Computed values

Q: What does rev-vdW-DF2 give for CH$_{3}$CHOH* on CH$_{2}$CHCH$_{2}$-precovered Ir(111), 2.9 CH$_{2}$CHCH$_{2}$ nm⁻² (1.03 nm² cell)?
A: The shortest bond from adsorbate C to surface Ir is 2.10 Å, the shortest bond from adsorbate O to surface Ir is 2.28 Å, the C-H bond length within the adsorbate is 1.10 Å, the C-C bond length within the adsorbate is 1.51 Å, the C-O bond length within the adsorbate is 1.49 Å and the O-H bond length within the adsorbate is 0.99 Å.